Q: What does r²SCAN give for a substitutional vanadium impurity at the Se site (site 2 of 2) in beta-SeO2 (Pmc21) (substitution level 1/8)?
A: The total magnetic moment per cell is 1 Bohr magnetons and the maximum local spin moment is 0.782 Bohr magnetons.

Q: What does HSE06+D3(BJ) give for Bi substituting for Si in InSiTe3 (P-31m) (16.7% Bi) (remark: doubtful)?
A: The total magnetic moment per cell is 0.500 Bohr magnetons and the maximum local spin moment is 0.091 Bohr magnetons.

Task: estimate the r2SCAN+rVV10 result for a substitutional Nb impurity at the Y site in A-type Y2O3 (substitution level 1/18).
Answer: total magnetic moment per cell 2 Bohr magnetons and maximum local spin moment 1.132 Bohr magnetons

Task: estimate the GGA-PBEsol result for a neutral Mg vacancy defect (site 1 of 3) in monoclinic Mg3Cd2HgS6 (Cm) (36-atom supercell) (remark: doubtful: the moment doesn't fit the electron count, so bands are partly filled on this k-mesh).
Answer: total magnetic moment per cell 1.599 Bohr magnetons and maximum local spin moment 0.199 Bohr magnetons

Task: estimate the N12 result for a substitutional La impurity at the Sr site in melilite-type Sr2CuSi2O7 (substitution level 1/8).
Answer: total magnetic moment per cell 3.001 Bohr magnetons and maximum local spin moment 0.507 Bohr magnetons

Task: estimate the r2SCAN+rVV10 result for a neutral interstitial H atom in monoclinic CsNaHgS2 (C2/m) (30-atom supercell).
Answer: total magnetic moment per cell 1 Bohr magnetons and maximum local spin moment 0.258 Bohr magnetons

Task: estimate the GGA-PBEsol result for a substitutional Fe impurity at the Nb site in cation-ordered rocksalt Li3NbO4 (substitution level 1/4).
Answer: total magnetic moment per cell 3 Bohr magnetons and maximum local spin moment 2.125 Bohr magnetons

Task: estimate the r²SCAN result for a substitutional Ge impurity at the Ga site in orthorhombic LaGaOSe2 (Pca21) (substitution level 1/8).
Answer: total magnetic moment per cell 1 Bohr magnetons and maximum local spin moment 0.175 Bohr magnetons

Task: estimate the BLYP result for a neutral Zn-on-Hf antisite in ZnHfN2 (I-42d) (32-atom cell).
Answer: total magnetic moment per cell 0.003 Bohr magnetons and maximum local spin moment 0.000 Bohr magnetons

Q: What does r2SCAN+rVV10 give for a substitutional Fe impurity at the Si site in petedunnite (CaZnSi2O6) (substitution level 1/8)?
A: The total magnetic moment per cell is 4 Bohr magnetons and the maximum local spin moment is 2.988 Bohr magnetons.

Q: What does GGA-PBEsol give for a neutral native Cs interstitial in orthorhombic Cs4AuBr3 (Cmmm) (32-atom supercell)?
A: The total magnetic moment per cell is 0.999 Bohr magnetons and the maximum local spin moment is 0.044 Bohr magnetons.

Task: estimate the GGA-PBEsol result for a substitutional As impurity at the O site (3-fold site) in rhombohedral HfNb3O6 (R-3) (substitution level 1/24) (remark: doubtful: the moment doesn't fit the electron count, so bands are partly filled on this k-mesh).
Answer: total magnetic moment per cell 0.783 Bohr magnetons and maximum local spin moment 0.128 Bohr magnetons

Q: What does r2SCAN+D3(BJ)-ATM give for a neutral native Ca interstitial in tetragonal Ca4Sb2S (I-42d) (28-atom supercell) (remark: doubtful: the moment doesn't fit the electron count, so bands are partly filled on this k-mesh)?
A: The total magnetic moment per cell is 0.778 Bohr magnetons and the maximum local spin moment is 0.169 Bohr magnetons.

Task: estimate the AM05 result for a substitutional P impurity at the C site in tetragonal CsCuC2 (P42/mmc) (substitution level 1/16).
Answer: total magnetic moment per cell 1 Bohr magnetons and maximum local spin moment 0.415 Bohr magnetons

Q: What does BEEF-vdW give for a substitutional P impurity at the O site (site 7 of 8) in triclinic LaCuW2O8 (P-1) (substitution level 1/16)?
A: The total magnetic moment per cell is 1 Bohr magnetons and the maximum local spin moment is 0.286 Bohr magnetons.

Q: What does r²SCAN give for a substitutional Co impurity at the Pt site in C15 EuPt2 (substitution level 1/16) (remark: doubtful)?
A: The total magnetic moment per cell is 57.94 Bohr magnetons.

Task: estimate the GGA-PBEsol result for a neutral P vacancy in AcZn2PN4 (I-42m) (32-atom cell).
Answer: total magnetic moment per cell 5 Bohr magnetons and maximum local spin moment 0.758 Bohr magnetons

Task: estimate the SOGGA result for a substitutional Cs impurity at the Ba site in rhombohedral Ba3W2O9 (R-3c) (substitution level 1/6).
Answer: total magnetic moment per cell 0.998 Bohr magnetons and maximum local spin moment 0.528 Bohr magnetons

Q: What does r²SCAN give for Te substituting for Ga (3-fold site) in FeGa3 (P42/mnm) (1 in 24) (remark: doubtful)?
A: The total magnetic moment per cell is 1 Bohr magnetons and the maximum local spin moment is 0.892 Bohr magnetons.

Q: What does r²SCAN give for a neutral native Br interstitial in triclinic CsBi2Br7 (P-1) (40-atom supercell)?
A: The total magnetic moment per cell is 1 Bohr magnetons and the maximum local spin moment is 0.479 Bohr magnetons.

Task: estimate the GGA-PBEsol result for a substitutional Rh impurity at the Si site in zircon-type ZrSiO4 (substitution level 1/6).
Answer: total magnetic moment per cell 1 Bohr magnetons and maximum local spin moment 0.461 Bohr magnetons

Task: estimate the LDA result for a substitutional Br impurity at the Sb site in cubic AlSb (F-43m) (substitution level 1/16) (remark: doubtful: the moment doesn't fit the electron count, so bands are partly filled on this k-mesh).
Answer: total magnetic moment per cell 0.996 Bohr magnetons and maximum local spin moment 0.125 Bohr magnetons

Q: What does SCAN+rVV10 give for a substitutional Sb impurity at the Se site in orthorhombic SrSeO3 (Pnma) (with 25% antimony) (remark: doubtful)?
A: The total magnetic moment per cell is 0.200 Bohr magnetons and the maximum local spin moment is 0.042 Bohr magnetons.

Task: estimate the r²SCAN result for a substitutional As impurity at the S site in tetragonal K2Na2SSe (P4mm) (substitution level 1/4).
Answer: total magnetic moment per cell 1 Bohr magnetons